When a free-standing ZrO₂ slab (parent phase: polar orthorhombic Pca21, orientation: (001), cation layers: 3) (polar axis c, with 1 × (OH⁻ added on the positive face and H⁺ added on the negative face) per 27 Å² cell) is calculated with HSE06 on r²SCAN+rVV10 geometries (remark: not checked against measurements; sensitive to the arrangement of H), the vacuum level (VL) offset of the +P face with respect to the −P face is -0.27 eV.
We ran r²SCAN+rVV10 on a free-standing Hf₀.₅Zr₀.₅O₂ slab (parent phase: polar orthorhombic Pca21, orientation: (001), cation layers: 2) (polar axis c, Hf and Zr in alternate planes, with 2 H2O taken up on each face and 1 × (H⁺ taken off on the positive face and H⁺ added on the negative face) per 26 Å² cell) (remark: not checked against measurements; sensitive to the arrangement of H) and found that its vacuum level (VL) offset of the +P face with respect to the −P face is -0.18 eV.
When a free-standing (011) film of 8 cation layers cut from polar orthorhombic (Pca21) HfO2 (polar axis c, at -1.5% biaxial strain, with 1 × (OH⁻ added on the positive face and H⁺ added on the negative face) per 36 Å² cell) is calculated with r²SCAN+rVV10 (remark: not checked against measurements; sensitive to the arrangement of H), the vacuum level (VL) offset of the +P face with respect to the −P face is 0.95 eV.